Simulation summary

Crystal & Case & Functional & Remark & Φ$_{coated}$ − Φ$_{uncoated}$ [eV] \\
\hline
bare Cu(111) & ordered monolayer of the thiol C11H22S (R-SH → RS* + ½ H2, R = undec-10-enyl), 3.64 molecules per nm², 1 per cell & r²SCAN+rVV10 on rev-vdW-DF2 geometries & this kind of calculation missed its lab check; without the metal adatoms that real thiolates bind; such changes were mostly too negative & -0.81 \\
bare (100)-oriented TiN surface & ordered monolayer of the carboxylic acid C13H10O2 (R-COOH → RCOO* + ½ H2, R = biphenyl-4-yl), Γ = 3.74 molecules nm⁻², 1/cell & r²SCAN+rVV10 on rev-vdW-DF2 geometries & this kind of calculation missed its lab check; such changes were mostly too negative & -0.04 \\